Calculated properties

Formula  Space group  Case  Functional  Remark  Surface formation energy [J m-2]  experiment
MgO  Fm-3m  (001) surface, 12.7 Å film  PBE  -  0.9  surface energy 1.2 J/m² ((001) face, extrapolated to 0 K)
bcc Mo (111) surface  -  6.3 Å thick layer  PBE  doubtful: it includes the strain energy of another functional's geometry  3.1  Mo (Im-3m): mean surface energy 1.96 J/m² (solid-vapor, at the melting point)
monoclinic gold lithium telluride AuLiTe4 (010) surface  P2/c  8.8 Å thick layer  PET-OMat-S+D3(BJ) (machine-learned potential)  -  0.5  -
monoclinic CoIrGeSi (100) surface  P21  4.7 Å thick layer  PET-OMAD-S (machine-learned potential)  -  1.4  -
rhombohedral ordered Hf0.5Zr0.5C (10-10) surface  R-3m  3.8 Å thick layer  PET-OMat-S (machine-learned potential)  -  2.7  -
tetragonal RhCuAl4 intermetallic  I422  (100) facet, 9.0 Å thick layer  PET-MAD-S 1.6 (machine-learned potential)  -  1.7  -
trigonal titanium molybdenum nitride TiMoN2 (10-10) surface  P-3m1  7.4 Å thick layer  PBEsol  -  2.3  -
NiAs-type VP  P63/mmc  (10-10) surface, 13.6 Å film  MS2  doubtful: it includes the strain energy of another functional's geometry  1.9  -
rock-salt NbC (001) surface  -  9.0 Å thick layer  PBEsol  doubtful: it includes the strain energy of another functional's geometry  1.7  NbC (Fm-3m): mean surface energy 2.35 J/m²
AlInO3  P63/mmc  (10-10) surface, 8.5 Å film  PBE  -  0.9  -
Ca2N  R-3m  (11-20) surface, 7.2 Å film  PBE  -  0.8  -
tetragonal tin fluoride SnF2 (001) surface  P41212  15.0 Å thick layer  RPBE  doubtful: it includes the strain energy of another functional's geometry  0.2  -
tetragonal ordered Rb0.5Na0.5F (110) surface  P4/mmm  13.2 Å thick layer  PBEsol  -  0.0  -
tetragonal cobalt nickel silicide CoNiSi4 (101) surface  P4/mmm  6.2 Å thick layer  PBEsol  -  1.5  -
orthorhombic cesium gold oxide CsAuO (100) surface  Cmcm  8.7 Å thick layer  r²SCAN  -  0.3  -
trigonal HgCdSSe (11-20) surface  P3m1  8.6 Å thick layer  PET-OMAD-S (machine-learned potential)  -  0.2  -